Compound & Space group & Theory & D(E$_F$) [per eV per atom] \\
\hline
NdPt4In & F-43m & r²SCAN & 0.54 \\
NbFeSi & Cmcm & r²SCAN & 0.47 \\
Ca7InN4 & Pbam & r²SCAN & 0.11 \\
K$_2$AgCu$_2$Cl$_6$ & C2/m & r2SCAN+U+rVV10 & 0.24 \\
Ni$_3$PtZn$_4$ & Pmmm & r²SCAN & 0.27 \\
SrLa$_2$Sn$_2$ & P4/mbm & r²SCAN & 0.37 \\
TiZnAl$_2$ & P4/mmm & r²SCAN & 0.30 \\
Cu12Al3Si & P4/mmm & r²SCAN & 0.28 \\
YScCTe & P6$_3$mc & r²SCAN & 0.14 \\
Hf$_5$Rh$_6$Pd & Immm & r²SCAN & 0.45 \\
V$_3$MoRh$_4$ & Pmma & r²SCAN & 0.91 \\
Bi$_3$TiO$_7$ & C222$_1$ & r²SCAN & 0.38 \\
Nb$_4$Mn$_2$Si$_5$ & Ibam & r²SCAN & 0.41 \\
BaAgAs2 & Cmcm & r2SCAN+rVV10 & 0.32 \\
SrYMg$_2$Ni$_8$ & R3m & r²SCAN & 0.83 \\
RhSbTe & P21/c & r²SCAN & 0.11 \\